Computed values

Crystal; Space group; Case; Method; Remark; Result; experimental value
CuHg2GaS4; I-42m; -; BLYP; -; frequency of the lowest Γ-point optical mode (negative values denote imaginary frequencies) 43.80 cm^-1; -
ordered Ba₀.₇₅Sr₀.₂₅O₂; Immm; -; GGA-PBEsol; -; "mean clamped-ion dielectric constant 3.610; n_avg (long-wavelength limit, mean over directions) 1.900"; -
Cu₂IrZn; P4/mmm; -; HSE06; -; calculated VBM–CBM gap 0.00 eV; -
Hf₄AgZn; P4/mmm; -; MACE-MPA-0 (machine-learned potential); -; ΔEf -0.15 eV/atom; -
Mg₂ScAg; F4̄3m; -; r²SCAN; -; "calculated density 4.168 g/cm^3; mean nearest-neighbour distance 2.965 Å; cell length a 6.847 Å; mean distance between the silver site and the 8 closest atoms 2.965 Å"; -
Na₂ZnSiSe₄; I4̄; -; r²SCAN; -; "frequency of the lowest Γ-point optical mode (negative values denote imaginary frequencies) 53.45 cm^-1; mean clamped-ion dielectric constant 4.754; n_avg (long-wavelength limit, mean over directions) 2.180; optical birefringence (extraordinary minus ordinary) -0.004"; -
TiNi₅; Cmmm; -; r²SCAN+rVV10; -; near-Fermi-level density of states (DOS, window half-width ≈ 0.2 eV) 1.018 states/eV per atom; -
AlN; Fm-3m; -; GGA-PBEsol; -; "average lattice thermal conductivity at 300 K 75.75 W/(m K); mean phonon thermal conductivity κph at 300 K, excluding phonon-isotope scattering 75.82 W/(m K)"; AlN (P63mc): thermal conductivity 170 W/(m K) (packaging ceramic)
YSc₃Ge₄; Cm; -; r²SCAN+SOC; -; cell volume per atom 20.0 A^3/atom; -
Ca₂SCl₂; P3̄m1; -; TASK; -; calculated lowest direct bandgap 5.707 eV; -
ordered Ga₀.₇₅Al₀.₂₅P; Pmm2; on the lattice of Ga3AlAs4; HSE06; -; calculated VBM–CBM gap 2.07 eV; -
iridium monoboride; Pnma; -; WC; doubtful: it includes the strain energy of another functional's geometry; E − E(P4/nmm) -11.52 meV atom⁻¹; -
BeZn3S3Te; P3m1; -; r²SCAN+rVV10; -; reciprocal of the direction-averaged inverse hole effective mass 0.315 m₀; -
Bi₄As₂Se₃; P3̄m1; -3% uniaxial strain along [1-100]; HSE06+D3; without LO-TO splitting; ω_max(Γ) 189 cm^-1; -
ordered In₀.₆Ga₀.₂Al₀.₂N; R3m; -; r²SCAN; -; ΔEf -0.40 eV/atom; -
ordered In₀.₃₇₅Ga₀.₆₂₅P₀.₂₅As₀.₇₅; R3m; +1.6% biaxial strain in the (0001) plane; GGA-PBEsol; -; "energy difference ΔE with respect to the unstrained lattice 5.091 meV atom⁻¹; mean biaxial stress (tension positive) 2.063 GPa"; -
ordered KInSi₀.₅Ge₁.₅O₆; P1; -; GGA-PBEsol; -; static relative permittivity 8.3; -
TiIrRhCd; F4̄3m; -; PBEsol+DMFT; -; calculated VBM–CBM gap 0.00 eV; -
FeIr₇; Fm3̄m; at 5 GPa; LDA; "not the ground state; doubtful"; near-Fermi-level density of states (DOS, window half-width ≈ 0.2 eV) 1.124 states/eV per atom; -
Cs₂KZrOH₅; I4mm; -0.5% uniaxial strain along [100]; LDA; -; calculated VBM–CBM gap 1.49 eV; -
LaYPtZn; Amm2; -; PET-MAD-S 1.6 (machine-learned potential); -; cell volume per atom 24.4 A^3/atom; -
Co2SiGe2; P-3m1; -; HSE06; -; ΔEf 0.02 eV/atom; -
Rb₂H₂S; C2/c; -; GGA-PBEsol; -; calculated VBM–CBM gap 3.19 eV; -
ZrSnPtS₆; P3m1; +1.5% shear strain between [11-20] and [1-100]; PET-MAD-S 1.6+D3(BJ) (machine-learned potential); -; "energy difference ΔE with respect to the unstrained lattice 0.821 meV atom⁻¹; τ 0.834 GPa"; -